harmonic transition-state theory on RPBE//rev-vdW-DF2 run on the reaction RuO3(OH)* → RuO3* + OH* on Ru(10-15) finished: log10 of the forward rate constant in s⁻¹ (200 °C) = 11.0, log10 of the forward rate constant in s⁻¹ (300 °C) = 11.4, log10 of the forward rate constant in s⁻¹ (400 °C) = 11.7, log10 of the backward rate constant in s⁻¹ (300 °C, per site at unit coverages) = 3.4